r2SCAN run on NbCoNiAl in F-43m, +1% uniaxial strain along [111] finished: cell volume per atom = 13.3 Å^3/atom